* heterostructure of SiO$_{2}$ on 4H-SiC with (1$\bar{1}$00) substrate orientation, C atom (bonded to 3 Si at 1.78 to 1.81 Å; 1.9 Å from the defect's centre; 1.2 Å into the 4H-SiC from the interface) at interstitial H (charge -1; 0.6 Å into the amorphous SiO2 from the interface) in a stack: HSE06 (remark: one small model of the interface; the H stays a proton, with its electrons on the stack's own atoms) intrinsic-atomic-orbital (IAO) charge of C (ground state) -1.21 e